[AM05] N-melilite La2N4O3Si3: electron band mass = 1.09 m_0
[vdW-DF-cx] K2NaCl3 (potassium sodium chloride) [I4/mmm, #139], -2% biaxial strain in the (001) plane: electron band mass = 0.45 m_0
[GFN1-xTB (tight binding)] WMo3S8 [Pmm2], -1% biaxial strain in the (010) plane (remark: doubtful: it relaxed to a cell whose proportions differ from the given one's by over 8%): electron band mass = 0.88 m_0
[PBEsol] rock-salt ClLi [Fm-3m, #225], -1% biaxial strain in the (001) plane: electron band mass = 0.46 m_0
[PBEsol] corundum-type In2O3 [R-3c, #167]: electron band mass = 0.13 m_0 [lab value: In2O3 (cubic, Ia-3): electron mass 0.3 m_e]
[PBEsol] SrAl2ZrO6 (strontium aluminum zirconium oxide) [I-42m, #121]: electron band mass = 1.25 m_0
[r²SCAN] BBr3Ca3N2 [R32, #155]: electron band mass = 0.40 m_0
[PBE+D3(BJ)] MgPbZn2Te4 (magnesium lead zinc telluride) [P-4m2, #115]: electron band mass = 0.24 m_0
[PBEsol] BGa4N6Sc [P3m1, #156]: electron band mass = 0.24 m_0
[PBE] ordered Sn0.5Si0.5O2 [P-3m1, #164]: electron band mass = 0.43 m_0
[PBE] O4SiTi [R-3m, #166]: electron band mass = 3.28 m_0
[PBEsol] 8H-ZnS [P63mc], -1.2% biaxial strain in the (0001) plane: electron band mass = 0.17 m_0 [lab value: unstrained ZnS (phase not stated): electron mass 0.28 m_e (300 K)]
[PBEsol] MgGaAlO4 (magnesium gallium aluminum oxide) [Imma, #74], -2.4% uniaxial strain along [100]: electron band mass = 0.33 m_0
[PBE] Li3Sb [Fm-3m], -1.2% biaxial strain in the (111) plane: electron band mass = 0.37 m_0
[RPBE] InAl5N6 (indium aluminum nitride) [P3m1, #156]: electron band mass = 0.41 m_0
[PBE] KLaTi2O6 [Amm2], +2.4% shear strain between [001] and [100]: electron band mass = 1.00 m_0
[PBE+D4] GaAs (gallium arsenide): electron band mass = 0.02 m_0 [lab value: electron mass 0.068 m_e (zincblende, 300 K)]
[r²SCAN] BaAl2TiO6 (barium aluminum titanium oxide) [P4/mmm, #123]: electron band mass = 1.05 m_0
[LDA] layered perovskite F4K2Mn: electron band mass = 0.53 m_0
[RPBE] GeHfO8SnZr [I-4, #82]: electron band mass = 0.48 m_0
[LDA] CuGaCl2Br2 [Cm] (remark: doubtful): electron band mass = 0.40 m_0
[PBEsol] NaSb (sodium antimonide) [P21/c, #14], -2.4% biaxial strain in the (100) plane, other dimensions held: electron band mass = 0.24 m_0
[PBEsol] NaInTe2 (sodium indium telluride) [I4/mcm, #140]: electron band mass = 0.21 m_0
[PBEsol] Ge3S2Se2Sn [Pm, #6], +3% biaxial strain in the (001) plane: electron band mass = 0.28 m_0